When a surface O atom (bonded to H and Si, and to Hf of the adsorbate; donating an H bond to O; 0.4 Å below the adsorbate-free surface's top heavy atom; one of 2 alike) beside intact adsorbed HfI4 on amorphous SiO₂ surface at a coverage of 4.1 OH per nm² (areal coverage of 0.69 per square nanometer) is calculated with r²SCAN on r²SCAN+rVV10 geometries (remark: one small patch, and a learned potential made the glass; the surface is metastable, as it has a lower form), the ground-state Bader charge of O is -1.54 e, the Bader charge on core-ionised O, counting the hole's positive charge is -0.93 e and the difference between the highest and lowest initial-state O 1s shifts of like atoms is 0.14 eV.
When H at an interstitial site complexed with F at the O position (Hᵢ–F_O) in monoclinic HfO₂ (space group P2₁/c) (charge state 0, at the O site coordinated by 3 Hf at 2.04–2.14 Å) is calculated with r²SCAN, the net atomic charge from Bader analysis for one O atom 3.6 Å from the center of the defect is -1.35 e, the net atomic charge from Bader analysis for one O atom 4.1 Å from the center of the defect is -1.35 e, the net atomic charge from Bader analysis for one O atom 4.4 Å from the center of the defect is -1.34 e, the net atomic charge from Bader analysis for one O atom 4.5 Å from the center of the defect is -1.34 e and the net atomic charge from Bader analysis for one Hf atom 4.7 Å from the center of the defect is 2.65 e.
We ran r²SCAN on r²SCAN+rVV10 geometries on a surface O atom (bonded to 2 Al, and to Al of the adsorbate; accepting an H bond from O; 0.1 Å above the adsorbate-free surface's top heavy atom) beside the adsorbed product of the step O-AlEt2* + H2O → O-AlEt(OH)* + C2H6 (earlier: AlEt3 monomer binds at O-H and loses Et as C2H6) on surface-hydroxylated (0001) α-Al₂O₃ (areal density of bridging OH = 15.3 nm⁻²) (areal coverage of 0.73 per square nanometer) (remark: the product may have lower forms) and found that its ground-state Bader charge of O is -1.65 e and its Bader charge on core-ionised O, counting the hole's positive charge is -0.93 e.
We ran r²SCAN on a Ga vacancy complexed with Hf at the In position (V_Ga–Hf_In) in InGaZnO₄ (space group P2/m) (row-ordered Ga/Zn, charge state -2, at the In site coordinated by 6 O (2.15–2.21 Å)) and found that its net atomic charge from Bader analysis for one O atom 3.1 Å from the center of the defect is -1.32 e, its O Bader charge (mean of 2 atoms, 3.2 Å from defect centre) is -1.26 e, its net atomic charge from Bader analysis for one O atom 3.3 Å from the center of the defect is -1.33 e, its net atomic charge from Bader analysis for one O atom 3.9 Å from the center of the defect is -1.33 e, its net atomic charge from Bader analysis for one Zn atom 3.9 Å from the center of the defect is 1.31 e and its net atomic charge from Bader analysis for one O atom 4.0 Å from the center of the defect is -1.29 e.
We ran r²SCAN on an O vacancy complexed with Mg at the Zr position (V_O–Mg_Zr) in monoclinic ZrO₂ (charge state 0, at the O site coordinated by 3 Zr at 2.05–2.16 Å) and found that its q_Bader(O) for one atom 3.2 Å from the defect center (higher of 2 distinct values at this distance) is -1.31 e, its net atomic charge from Bader analysis for one Zr atom 3.2 Å from the center of the defect is 2.66 e, its net atomic charge from Bader analysis for one Zr atom 3.3 Å from the center of the defect is 2.60 e, its net atomic charge from Bader analysis for one O atom 3.4 Å from the center of the defect is -1.36 e, its O Bader charge (mean of 2 atoms, 3.5 Å from defect centre) is -1.35 e and its net atomic charge from Bader analysis for one O atom 3.6 Å from the center of the defect is -1.31 e.
We ran r²SCAN on r²SCAN+rVV10 geometries on an O atom (bonded to C, and to 2 Mo of the surface) of intact adsorbed CO on clean Mo(110) (areal coverage of 0.89 per square nanometer) and found that its ground-state Bader charge of O is -1.19 e, its Bader charge on core-ionised O, counting the hole's positive charge is -0.79 e and its adsorbate Bader electron gain in the core-hole state (overstates charge transfer) is 0.86.
We ran r²SCAN on r²SCAN+rVV10 geometries on an O atom (in C2F3O2; bonded to C, and to 3 Mg of the surface) of the adsorbed product of the step OH* + CF3COOH → O2CCF3* + H2O on hydroxylated MgO(111), with 13.1 bridging OH per nm² (coverage 1.09 per nm²) (remark: the product may have lower forms) and found that its ground-state Bader charge of O is -1.34 e, its Bader charge on core-ionised O, counting the hole's positive charge is -0.77 e and its adsorbate Bader electron gain in the core-hole state (overstates charge transfer) is 0.12.